Compound	Space group	System	expt.	Functional	Remark	γ_surf [J/m²]
(010) ZnSnAsP surface	Cc	thickness t = 12.2 Å	-	PET-MAD-S 1.6+D3(BJ) (machine-learned potential)	-	0.88
(010) TiTa surface	Cmmm	thickness t = 9.3 Å	-	MACE-MPA-0 (machine-learned potential)	-	1.82
PdNiGe2	Pmn21	(100) surface, 5.3 Å film	-	SevenNet-0 (machine-learned potential)	-	0.90
Ir2Co3	Immm	(001) surface, 12.9 Å film	-	PET-OMat-S (machine-learned potential)	-	2.58
CdHgZnSe3	P3m1	(11-20) surface, 4.2 Å film	-	PET-MAD-S 1.6 (machine-learned potential)	-	0.26
(100) orthorhombic nickel germanide surface	-	thickness t = 5.4 Å	-	GGA-PBE	-	1.53
(010) Ba2AlAs surface	Amm2	thickness t = 12.7 Å	-	GGA-PBEsol	doubtful: it includes the strain energy of another functional's geometry	0.69
(110) NiRhCuAl surface	Pmm2	thickness t = 6.4 Å	-	MACE-MPA-0 (machine-learned potential)	-	1.30
(11-20) CuAl surface	R-3m	thickness t = 6.9 Å	-	PET-MAD-S 1.6 (machine-learned potential)	-	1.39
(100) Au3In surface	Pmmn	thickness t = 9.4 Å	-	GGA-PBE	doubtful: it includes the strain energy of another functional's geometry	0.52
WGeSi	I4mm	(110) surface, 9.2 Å film	-	PET-OMAD-S (machine-learned potential)	-	1.94
(110) Si2CGe surface	Pmc21	thickness t = 9.0 Å	-	PBE+D3	doubtful: it includes the strain energy of another functional's geometry	0.89
(11-20) WSiC2 surface	R3m	thickness t = 4.6 Å	-	PET-OMat-S (machine-learned potential)	-	1.96
Ni3P2Cl2	C2/m	(010) surface, 6.3 Å film	-	optB88-vdW	doubtful: it includes the strain energy of another functional's geometry	0.74
chalcopyrite CuGaSe2	I-42d	(110) surface, 10.0 Å film	-	GGA-PBE	-	0.33
(100) ferroelectric orthorhombic zirconia surface	-	thickness t = 5.3 Å	ZrO2 (monoclinic, P21/c): mean surface energy 2.9 J/m² (surface enthalpy, hydrated surface, averaged over facets, calorimetry on nanoparticles)	MACE-MPA-0+D3(BJ) (machine-learned potential)	doubtful: the cells may differ in a second way, such as a distortion that only some of them made, so their differences needn't come from the stated change	1.28
(001) Co3Cu2 surface	Immm	thickness t = 12.6 Å	-	GGA-PBE	-	1.68
(001) face-centered cubic platinum surface	-	thickness t = 7.9 Å	Pt (Fm-3m): mean surface energy 2.28 J/m² (at the melting point)	GGA-PBE	doubtful: it includes the strain energy of another functional's geometry	1.94
(11-20) K4PtNi surface	R-3m	thickness t = 10.7 Å	-	PET-OMat-S (machine-learned potential)	-	0.20
tungsten mononitride (WN)	P63mc	(10-10) slab, thickness t = 10.0 Å	-	MACE-MPA-0 (machine-learned potential)	-	1.82
(11-20) ReRu surface	R-3m	thickness t = 8.1 Å	-	GGA-PBEsol	-	3.29
(001) MoGeSi surface	Cmcm	thickness t = 11.6 Å	-	GGA-PBE	-	1.87
Co	Fm-3m	(110) surface, 11.0 Å film	Co (Fm-3m): mean surface energy 2.282 J/m² (high temperature, near melting point)	GGA-PBEsol	-	2.89
(11-20) ordered FeNiAs0.5P0.5 surface	R-3m	thickness t = 3.7 Å	-	GGA-PBEsol	-	1.55